Computed values

r²SCAN gives K2ScIO6 in R-3m, no. 166 an O 2p orbital occupancy per atom of 5.0 and a VBM-referenced center of mass of the occupied O 2p partial DOS of -2.46 eV. r2SCAN+U gives Ac2NpO5 (actinium neptunium oxide) in C2/c, no. 15 a Np 5f orbital occupancy per atom of 3.8, a VBM-referenced center of mass of the occupied Np 5f partial DOS of -1.00 eV, an O 2p orbital occupancy per atom of 4.7 and a VBM-referenced center of mass of the occupied O 2p partial DOS of -3.14 eV. r²SCAN predicts that LaMgAu4In2 intermetallic in R-3m, no. 166 has an In 5s orbital occupancy per atom of 1.4, an occupied In 5s band center relative to the Fermi level of -5.84 eV, an In 5p orbital occupancy per atom of 2.5 and an occupied In 5p band center relative to the Fermi level of -3.24 eV. r²SCAN gives VCu2 intermetallic in I4/mmm, no. 139 a V 3d orbital occupancy per atom of 4.0, an occupied V 3d band center relative to the Fermi level of -1.64 eV, a Cu 3d orbital occupancy per atom of 9.7 and an occupied Cu 3d band center relative to the Fermi level of -3.29 eV.